First-principles data

Compound & Space group & Method & Result \\
\hline
Ca$_2$La$_3$Ir$_2$ & C2/m & DFT-r2SCAN & Im ε$_{inter}$ at ħω = 3 eV 11; Im ε$_{inter}$ at ħω = 5 eV 6.5 \\
LaCu$_2$Sn$_2$ & C2/m & DFT-r2SCAN & Im ε$_{inter}$ at ħω = 3 eV 15; Im ε$_{inter}$ at ħω = 5 eV 11 \\
TiNbMoCo & F$\bar{4}$3m & DFT-r2SCAN & Im ε$_{inter}$ at ħω = 0.5 eV 43; Im ε$_{inter}$ at ħω = 0.75 eV 53; Im ε$_{inter}$ at ħω = 1 eV 55; Im ε$_{inter}$ at ħω = 1.25 eV 56; Im ε$_{inter}$ at ħω = 1.5 eV 42; Im ε$_{inter}$ at ħω = 2 eV 37 \\
Mg$_2$HfZr$_9$ & P4/mmm & DFT-r2SCAN & Im ε$_{inter}$ at ħω = 0.5 eV 90; Im ε$_{inter}$ at ħω = 0.75 eV 76; Im ε$_{inter}$ at ħω = 1 eV 54; Im ε$_{inter}$ at ħω = 1.25 eV 44; Im ε$_{inter}$ at ħω = 1.5 eV 30; Im ε$_{inter}$ at ħω = 2 eV 21 \\
Ca$_2$Au$_2$In$_3$ & C2/m & DFT-r2SCAN & Im ε$_{inter}$ at ħω = 0.5 eV 76; Im ε$_{inter}$ at ħω = 0.75 eV 54; Im ε$_{inter}$ at ħω = 1 eV 40; Im ε$_{inter}$ at ħω = 1.25 eV 30; Im ε$_{inter}$ at ħω = 1.5 eV 22; Im ε$_{inter}$ at ħω = 2 eV 14 \\
Nb$_4$Rh$_3$Ir & Pmmm & DFT-r2SCAN & Im ε$_{inter}$ at ħω = 0.5 eV 53; Im ε$_{inter}$ at ħω = 0.75 eV 30; Im ε$_{inter}$ at ħω = 1 eV 21; Im ε$_{inter}$ at ħω = 1.25 eV 16; Im ε$_{inter}$ at ħω = 1.5 eV 17; Im ε$_{inter}$ at ħω = 2 eV 33 \\
Sc$_3$Rh$_2$In & P4/mmm & DFT-r2SCAN & Im ε$_{inter}$ at ħω = 3 eV 10; Im ε$_{inter}$ at ħω = 5 eV 13 \\
Ba$_2$Ag$_3$InBi$_4$ & P$\bar{4}$m2 & r²SCAN+rVV10 & Im ε$_{inter}$ at ħω = 0.5 eV 26; Im ε$_{inter}$ at ħω = 0.75 eV 14; Im ε$_{inter}$ at ħω = 1 eV 12; Im ε$_{inter}$ at ħω = 1.25 eV 12; Im ε$_{inter}$ at ħω = 1.5 eV 15; Im ε$_{inter}$ at ħω = 2 eV 17 \\
La2NiIn8 & P4/mmm & DFT-r2SCAN & Im ε$_{inter}$ at ħω = 0.5 eV 77; Im ε$_{inter}$ at ħω = 0.75 eV 50; Im ε$_{inter}$ at ħω = 1 eV 38; Im ε$_{inter}$ at ħω = 1.25 eV 36; Im ε$_{inter}$ at ħω = 1.5 eV 34; Im ε$_{inter}$ at ħω = 2 eV 27 \\
HfRhIrAl & F-43m & DFT-r2SCAN & Im ε$_{inter}$ at ħω = 0.5 eV 34; Im ε$_{inter}$ at ħω = 0.75 eV 26; Im ε$_{inter}$ at ħω = 1 eV 19; Im ε$_{inter}$ at ħω = 1.25 eV 10; Im ε$_{inter}$ at ħω = 1.5 eV 11; Im ε$_{inter}$ at ħω = 2 eV 19 \\
Sr$_2$Pt$_2$Ga$_3$Sn & Cm & DFT-r2SCAN & Im ε$_{inter}$ at ħω = 3 eV 10; Im ε$_{inter}$ at ħω = 5 eV 6.1 \\
Ti$_5$TaC$_6$ & C2/m & DFT-r2SCAN & Im ε$_{inter}$ at ħω = 0.5 eV 12; Im ε$_{inter}$ at ħω = 0.75 eV 8.1; Im ε$_{inter}$ at ħω = 1 eV 8.0; Im ε$_{inter}$ at ħω = 1.25 eV 8.7; Im ε$_{inter}$ at ħω = 1.5 eV 12; Im ε$_{inter}$ at ħω = 2 eV 17 \\
ScCuB & Cmcm & DFT-r2SCAN & Im ε$_{inter}$ at ħω = 3 eV 16; Im ε$_{inter}$ at ħω = 5 eV 8.3 \\
TlNiO$_3$ & Pnma & r²SCAN+U & Im ε$_{inter}$ at ħω = 0.5 eV 8.9; Im ε$_{inter}$ at ħω = 0.75 eV 8.2; Im ε$_{inter}$ at ħω = 1 eV 10; Im ε$_{inter}$ at ħω = 1.25 eV 9.7; Im ε$_{inter}$ at ħω = 1.5 eV 6.9; Im ε$_{inter}$ at ħω = 2 eV 4.9 \\
Mg$_5$Ag$_4$Al & P4/mmm & DFT-r2SCAN & Im ε$_{inter}$ at ħω = 3 eV 4.6; Im ε$_{inter}$ at ħω = 5 eV 2.1 \\
NbGe & P2$_1$2$_1$2$_1$ & DFT-r2SCAN & Im ε$_{inter}$ at ħω = 0.5 eV 58; Im ε$_{inter}$ at ħω = 0.75 eV 45; Im ε$_{inter}$ at ħω = 1 eV 37; Im ε$_{inter}$ at ħω = 1.25 eV 34; Im ε$_{inter}$ at ħω = 1.5 eV 32; Im ε$_{inter}$ at ħω = 2 eV 22 \\
In3SnSe4 & I4/mmm & r²SCAN+rVV10 & Im ε$_{inter}$ at ħω = 0.5 eV 25; Im ε$_{inter}$ at ħω = 0.75 eV 14; Im ε$_{inter}$ at ħω = 1 eV 21; Im ε$_{inter}$ at ħω = 1.25 eV 11; Im ε$_{inter}$ at ħω = 1.5 eV 6.2; Im ε$_{inter}$ at ħω = 2 eV 6.4 \\
V$_7$Sn & I4/mmm & DFT-r2SCAN & Im ε$_{inter}$ at ħω = 3 eV 24; Im ε$_{inter}$ at ħω = 5 eV 8.0 \\
Ba$_2$Ag$_5$Au$_{12}$ & R$\bar{3}$m & DFT-r2SCAN & Im ε$_{inter}$ at ħω = 0.5 eV 117; Im ε$_{inter}$ at ħω = 0.75 eV 51; Im ε$_{inter}$ at ħω = 1 eV 27; Im ε$_{inter}$ at ħω = 1.25 eV 20; Im ε$_{inter}$ at ħω = 1.5 eV 17; Im ε$_{inter}$ at ħω = 2 eV 9.8 \\
Ba$_2$Pd$_4$SnSb$_3$ & P$\bar{4}$m2 & DFT-r2SCAN & Im ε$_{inter}$ at ħω = 0.5 eV 74; Im ε$_{inter}$ at ħω = 0.75 eV 29; Im ε$_{inter}$ at ħω = 1 eV 22; Im ε$_{inter}$ at ħω = 1.25 eV 20; Im ε$_{inter}$ at ħω = 1.5 eV 12; Im ε$_{inter}$ at ħω = 2 eV 7.3 \\
La$_2$Pt$_4$AuP$_3$ & P$\bar{4}$m2 & DFT-r2SCAN & Im ε$_{inter}$ at ħω = 3 eV 14; Im ε$_{inter}$ at ħω = 5 eV 8.1 \\
Ca$_3$RhSi$_3$ & Cmcm & DFT-r2SCAN & Im ε$_{inter}$ at ħω = 0.5 eV 15; Im ε$_{inter}$ at ħω = 0.75 eV 17; Im ε$_{inter}$ at ħω = 1 eV 16; Im ε$_{inter}$ at ħω = 1.25 eV 17; Im ε$_{inter}$ at ħω = 1.5 eV 19; Im ε$_{inter}$ at ħω = 2 eV 18 \\
Sc$_{12}$Cu$_5$In & Immm & DFT-r2SCAN & Im ε$_{inter}$ at ħω = 3 eV 8.7; Im ε$_{inter}$ at ħω = 5 eV 6.3 \\
Ag$_3$Au$_7$Sn$_2$ & P2/m & DFT-r2SCAN & Im ε$_{inter}$ at ħω = 0.5 eV 128; Im ε$_{inter}$ at ħω = 0.75 eV 63; Im ε$_{inter}$ at ħω = 1 eV 34; Im ε$_{inter}$ at ħω = 1.25 eV 21; Im ε$_{inter}$ at ħω = 1.5 eV 14; Im ε$_{inter}$ at ħω = 2 eV 8.2 \\
Rh$_2$HfSn & I4/mmm & DFT-r2SCAN & Im ε$_{inter}$ at ħω = 3 eV 16; Im ε$_{inter}$ at ħω = 5 eV 16 \\
Ni$_3$RhGa$_4$ & R3 & DFT-r2SCAN & Im ε$_{inter}$ at ħω = 3 eV 13; Im ε$_{inter}$ at ħω = 5 eV 11 \\
Ir$_4$Al & I4/m & DFT-r2SCAN & Im ε$_{inter}$ at ħω = 3 eV 23; Im ε$_{inter}$ at ħω = 5 eV 8.2 \\
CaLa3Mg4 & Pmmm & DFT-r2SCAN & Im ε$_{inter}$ at ħω = 3 eV 9.1; Im ε$_{inter}$ at ħω = 5 eV 4.1 \\
NiIrP & F-43m & DFT-r2SCAN & Im ε$_{inter}$ at ħω = 3 eV 12; Im ε$_{inter}$ at ħω = 5 eV 11 \\
Er$_4$Co$_3$Ga$_{16}$ & P4/mmm & DFT-r2SCAN & Im ε$_{inter}$ at ħω = 3 eV 24; Im ε$_{inter}$ at ħω = 5 eV 8.6 \\
YMgPd$_2$ & Fm$\bar{3}$m & DFT-r2SCAN & Im ε$_{inter}$ at ħω = 0.5 eV 127; Im ε$_{inter}$ at ħω = 0.75 eV 26; Im ε$_{inter}$ at ħω = 1 eV 9.0; Im ε$_{inter}$ at ħω = 1.25 eV 4.2; Im ε$_{inter}$ at ħω = 1.5 eV 2.5; Im ε$_{inter}$ at ħω = 2 eV 5.0 \\
ScRu$_2$Sn & P4/mmm & DFT-r2SCAN & Im ε$_{inter}$ at ħω = 0.5 eV 30; Im ε$_{inter}$ at ħω = 0.75 eV 8.1; Im ε$_{inter}$ at ħω = 1 eV 4.7; Im ε$_{inter}$ at ħω = 1.25 eV 7.9; Im ε$_{inter}$ at ħω = 1.5 eV 13; Im ε$_{inter}$ at ħω = 2 eV 14 \\